Calculated properties

Within HSE12s, Ca₂Pt₂Sn intermetallic (C2/m, no. 12) is found to have an electronic density of states near the Fermi level (within about 0.4 eV) of 0.358 states/eV per atom. A neutral S vacancy (next to 1 Mo and 2 W) in tungsten titanium molybdenum sulfide (W₂TiMoS₈) (Pmm2, no. 25) (24-site supercell) was studied in HSE06+D3(BJ), where its electronic density of states near the Fermi level (within about 0.4 eV) equals 0.192 states/eV per atom. Within r²SCAN+SOC, a neutral Cu-on-Zn antisite defect in La₄CuZn intermetallic (P4/mmm, no. 123) (24-site supercell) is found to have an electronic density of states near the Fermi level (within about 0.4 eV) of 1.224 states/eV per atom. Within DFT (PBEsol), Ir2RhNiAl4 (P4mm) is found to have an electronic density of states near the Fermi level (within about 0.4 eV) of 0.324 states/eV per atom. Within DFT (PBEsol), a neutral Mg vacancy (6-fold site) in Ca₃Mg₇Zn₂ intermetallic (C2/m, no. 12) (36-site supercell) is found to have an electronic density of states near the Fermi level (within about 0.4 eV) of 0.619 states/eV per atom. Neutral H in an interstitial position in CuAl₄ intermetallic (I4/mmm, no. 139) (25-site supercell) was studied in WC (remark: doubtful: the k-mesh, or the interpolation on it, may be too coarse), where its electronic density of states near the Fermi level (within about 0.4 eV) equals 0.312 states/eV per atom. A Lu-on-Sc substitution in Sc₂NbPt₉ intermetallic (P4/mmm, no. 123) (1 of 4 replaced) was studied in HSE06 hybrid DFT, where its electronic density of states near the Fermi level (within about 0.4 eV) equals 0.295 states/eV per atom. Within rVV10, an As-on-Se substitution (site 2 of 4) in tantalum ruthenium selenide (Ta₃RuSe₈) (Cm, no. 8) (1 of 16 replaced) (remark: doubtful: it relaxed to a cell whose proportions differ from the given one's by over 8%) is found to have an electronic density of states near the Fermi level (within about 0.4 eV) of 0.472 states/eV per atom. Within SOGGA, HfNi₃ intermetallic (Pmmn, no. 59) (remark: doubtful: the average over energy may be far from the value at the Fermi level itself, and can even change the other way) is found to have an electronic density of states near the Fermi level (within about 0.4 eV) of 0.651 states/eV per atom. Within r²SCAN+SOC, a P-on-S substitution in Cu₂ZnAsS₄ (I-42m, no. 121) (1 of 16 replaced) is found to have an electronic density of states near the Fermi level (within about 0.4 eV) of 0.277 states/eV per atom. A Sc-on-Cu substitution in calcium copper oxide (CaCu₂O₃) (Pmmn, no. 59) (25% Sc-doped) was studied in OFR2 (remark: doubtful), where its electronic density of states near the Fermi level (within about 0.4 eV) equals 0.248 states/eV per atom. Within r2SCAN meta-GGA, Co substituting for Os in GdOs2Si2 (I4/mmm) (1 in 10) is found to have an electronic density of states near the Fermi level (within about 0.4 eV) of 0.485 states/eV per atom, a spin polarisation of the electronic states near the Fermi level of -4.09 %, a net magnetic moment of the simulation cell (spin only) of 35.76 Bohr magnetons and a maximum spin magnetic moment on a single atom of 7.129 Bohr magnetons. A neutral Ga vacancy (site 3 of 4) in YCu4Ga8 (C2/m) (26-atom cell) was studied in optPBE-vdW, where its electronic density of states near the Fermi level (within about 0.4 eV) equals 0.304 states/eV per atom. Within DFT (PBEsol), EuZn₂SiGe (Cmcm, no. 63) is found to have an electronic density of states near the Fermi level (within about 0.4 eV) of 0.739 states/eV per atom, a spin polarisation of the electronic states near the Fermi level of 61.08 %, a largest normal-mode wavenumber at the simulation cell's Brillouin-zone center of 361.8 cm⁻¹, a maximum spin magnetic moment on a single atom of 6.782 Bohr magnetons and an excess enthalpy over a mechanical mixture of I4/mmm EuZn₂Si₂ and I4/mmm EuZn₂Ge₂ of 3.034 meV per atom. A Sb-on-Si substitution (site 1 of 2) in Ti₂SiMoC₄ (P3m1, no. 156) (1 of 6 replaced) was studied in r²SCAN+rVV10, where its electronic density of states near the Fermi level (within about 0.4 eV) equals 0.382 states/eV per atom. Within r2SCAN meta-GGA, a Sc-on-In substitution (6-fold site) in indium selenide (In₅Se₈) (I-4m2, no. 119) (1 of 10 replaced) (remark: doubtful: the average over energy may be far from the value at the Fermi level itself, and can even change the other way) is found to have an electronic density of states near the Fermi level (within about 0.4 eV) of 0.667 states/eV per atom.